First-principles data

Task: estimate the DFT (r2SCAN) result for GaCoMg2Ba (space group P4/mmm).
Answer: Ga-site V_zz -14.5 ×10²¹ V/m², EFG asymmetry (Ga) 0.00, absolute value of eQV_zz/h at the gallium nucleus 59.8 MHz and highest Ga NQR frequency 29.9 MHz

Task: estimate the DFT (r2SCAN) result for Pd8P2Te (space group C2/m).
Answer: P-site V_zz 2.18 ×10²¹ V/m², EFG asymmetry (P) 0.68, Te-site V_zz 9.26 ×10²¹ V/m² and EFG asymmetry (Te) 0.65

Q: What does r2SCAN+rVV10 give for ordered Mg0.5Zn0.5Se (space group I-42d)?
A: The Mg-site V_zz is 0.196 ×10²¹ V/m², the EFG asymmetry (Mg) is 0.00, the absolute value of eQV_zz/h at the magnesium nucleus is 0.944 MHz, the highest Mg NQR frequency is 0.283 MHz, the Zn-site V_zz is -0.31 ×10²¹ V/m² and the EFG asymmetry (Zn) is 0.00.

Task: estimate the DFT (r2SCAN) result for RhNiFeV (space group Pmmm).
Answer: Ni-site V_zz 1.77 ×10²¹ V/m², EFG asymmetry (Ni) 0.76, absolute value of eQV_zz/h at the nickel nucleus 6.92 MHz, highest Ni NQR frequency 3.78 MHz, Rh-site V_zz -5.35 ×10²¹ V/m² and EFG asymmetry (Rh) 0.12

Task: estimate the DFT (r2SCAN) result for LaMgPtAu (space group R3m).
Answer: La-site V_zz -6.75 ×10²¹ V/m², EFG asymmetry (La) 0.00, absolute value of eQV_zz/h at the lanthanum nucleus 33.6 MHz, highest La NQR frequency 7.20 MHz, Mg-site V_zz 2.55 ×10²¹ V/m² and EFG asymmetry (Mg) 0.00

Q: What does DFT (r2SCAN) give for NbCdLiO4 (space group Cmcm)?
A: The Li-site V_zz is -0.195 ×10²¹ V/m², the EFG asymmetry (Li) is 0.12, the absolute value of eQV_zz/h at the lithium nucleus is 0.189 MHz, the highest Li NQR frequency is 0.095 MHz, the Cd-site V_zz is -3.77 ×10²¹ V/m² and the EFG asymmetry (Cd) is 0.91.

Task: estimate the r2SCAN+U result for perovskite YbFO.
Answer: Fe-site V_zz -1.32 ×10²¹ V/m² and EFG asymmetry (Fe) 0.83

Q: What does r2SCAN+U give for VInMgO4 (space group P4_122)?
A: The Mg-site V_zz is -0.59 ×10²¹ V/m², the EFG asymmetry (Mg) is 0.14, the absolute value of eQV_zz/h at the magnesium nucleus is 2.85 MHz, the highest Mg NQR frequency is 0.851 MHz, the In-site V_zz is -2.19 ×10²¹ V/m² and the EFG asymmetry (In) is 0.88.

Task: estimate the DFT (r2SCAN) result for RuZr3 (space group Cmcm).
Answer: Ru-site V_zz 10.1 ×10²¹ V/m², EFG asymmetry (Ru) 0.01, absolute value of eQV_zz/h at the ruthenium nucleus 112 MHz and highest Ru NQR frequency 33.7 MHz

Q: What does r2SCAN+U give for FeSrCsF6 (space group Imma)?
A: The Cs-site V_zz is 5.24 ×10²¹ V/m², the EFG asymmetry (Cs) is 0.47, the absolute value of eQV_zz/h at the cesium nucleus is 0.435 MHz, the highest Cs NQR frequency is 0.091 MHz, the Sr-site V_zz is 9.23 ×10²¹ V/m² and the EFG asymmetry (Sr) is 0.80.

Task: estimate the DFT (r2SCAN) result for Pd6InO8 (space group Fm-3m).
Answer: In-site V_zz 0.00 ×10²¹ V/m², O-site V_zz -6.85 ×10²¹ V/m², EFG asymmetry (O) 0.00, absolute value of eQV_zz/h at the oxygen nucleus 4.24 MHz and highest O NQR frequency 1.27 MHz

Task: estimate the DFT (r2SCAN) result for ZnFrF4 (space group I4/mcm).
Answer: Fr-site V_zz 2.49 ×10²¹ V/m², EFG asymmetry (Fr) 0.02, Zn-site V_zz 1.79 ×10²¹ V/m², EFG asymmetry (Zn) 0.78, absolute value of eQV_zz/h at the zinc nucleus 5.28 MHz and highest Zn NQR frequency 1.45 MHz